{"compound": "Al4Pd2Li", "space_group": "Fd-3m", "method": "r2SCAN, from the optical spectrum", "plasma frequency of the conduction electrons [eV]": 7.36}
{"compound": "TbB12", "space_group": "Fm-3m", "method": "r²SCAN", "volume [A^3/atom]": 8.1}
{"compound": "Ta4CaBaNa2O12", "space_group": "Immm", "method": "PBEsol", "density ρ [g/cm³]": 7.65, "density of states at the Fermi level [per eV per atom]": 0.18}
{"compound": "Bi2Pb2Pd", "space_group": "P4/nmm", "method": "r2SCAN with the coupling to phonons", "r2SCAN Sommerfeld coefficient [mJ/(mol K²)]": 13.90}
{"compound": "antiperovskite InLa3O", "system": "spin-orbit: if heavy", "method": "r²SCAN", "ω_log (r2SCAN, with any SOC correction) [meV]": 13.1, "λep⟨(ħω)²⟩ in r²SCAN, including any correction for spin–orbit coupling [meV²]": 102}
{"compound": "Be10O7N2", "space_group": "P3m1", "method": "r²SCAN", "volume [A^3/atom]": 6.9}
{"compound": "PbMo4Re2Se8", "space_group": "P-1", "method": "HSE06, on the structure from r2SCAN+rVV10", "optical dielectric constant ε∞ calculated with HSE06": 13.88}
{"compound": "AlTiB2O6", "space_group": "R-3", "system": "temperature: 300", "method": "Boltzmann equation in PET-OMat, on a structure that the potential relaxed and DFT didn't", "remark": "without scattering by spins", "average lattice thermal conductivity at 300 K from the Boltzmann transport equation with a machine-learned potential [W/mK]": 20.13, "lattice thermal conductivity (LTC) along the highest-LTC direction, MLFF-based BTE, 300 K [W/mK]": 20.47, "phonon thermal conductivity κph in the direction where it is lowest, from the Boltzmann equation with an ML potential at 300 K [W/mK]": 19.44, "lattice thermal conductivity anisotropy ratio κ_max/κ_min at 300 K (BTE, machine-learned potential)": 1.05, "average isotopically pure lattice thermal conductivity at 300 K (BTE, machine-learning potential) [W/mK]": 20.46, "a-axis lattice thermal conductivity at 300 K (BTE, machine-learned potential) [W/mK]": 20.47}
{"compound": "Hf5N4", "space_group": "P-3m1", "method": "r2SCAN+D4", "ΔHf [eV per atom]": -1.78}
{"compound": "Pd3MgLi5GeSb2", "space_group": "Imm2", "method": "r2SCAN+rVV10", "density ρ [g/cm³]": 6.23, "ΔE vs. competing phases [meV atom⁻¹]": 50, "crystal binding energy relative to isolated atoms [eV per atom]": 3.37, "density of states at the Fermi level [per eV per atom]": 0.31}
{"compound": "Sc4CO3", "space_group": "Pm-3m", "method": "r²SCAN", "density ρ [g/cm³]": 4.37, "ΔE vs. competing phases [meV atom⁻¹]": 28, "crystal binding energy relative to isolated atoms [eV per atom]": 6.72, "density of states at the Fermi level [per eV per atom]": 0.29}
{"compound": "Nb2Se9", "space_group": "P-1", "method": "r2SCAN+rVV10", "density ρ [g/cm³]": 5.21, "ΔE vs. competing phases [meV atom⁻¹]": -6, "crystal binding energy relative to isolated atoms [eV per atom]": 4.03}